Computed values

1. KRbGeAs2 (Ima2): r2SCAN meta-GGA volume 32.4 Å³/atom
2. CaGa2Bi2O7 (R32): DFT (PBEsol) volume 16.1 Å³/atom
3. SrO4Br2 (Ccce): HSE06+D3 volume 17.9 Å³/atom
4. Be2GePbP4 (I-4): MACE-MPA-0 (machine-learned potential) volume 19.4 Å³/atom
5. K2Li2ZrSe4 (C2/m): MACE-MPA-0+D3(BJ) (machine-learned potential) volume 23.5 Å³/atom
6. GeO (P63mc): r2SCAN+rVV10 volume 15.8 Å³/atom
7. RbNa2BN2 (I4/mmm): r2SCAN meta-GGA volume 15.7 Å³/atom
8. YIrInGa4 (P4/mmm): SevenNet-0 (machine-learned potential) volume 19.4 Å³/atom
9. VNO2F6 (Cmmm), at 4 GPa: vdW-DF2 volume 11.1 Å³/atom
10. LaLuO3 (P-6m2): r2SCAN meta-GGA volume 20.0 Å³/atom
11. BaSrAuSb (F-43m): DFT (PBEsol) volume 31.4 Å³/atom
12. KPd2H (Fd-3m): DFT-LDA volume 16.0 Å³/atom